Calculated properties

At the RPBE level, P diffusion along the Rh(111)/Al-terminated α-Al$_{2}$O$_{3}$(0001) coincidence interface (matched at 3:1 surface cells, rotated by 30°, Al2O3 strained by -2.2% and -2.2%) (remark: the same calculation in r2SCAN missed its lab check; an idealized interface; the cell's two interfaces act on each other across the thin layer) shows a migration barrier of the P_Rh–V_Rh complex in the [$\bar{1}$01] direction of 0.74 eV, a migration barrier of the P_Rh–V_Rh complex in the [1$\bar{2}$1] direction of 0.74 eV, a P interstitial(cy) migration barrier along [$\bar{1}$01] of 0.80 eV and a P interstitial(cy) migration barrier along [1$\bar{2}$1] of 0.80 eV.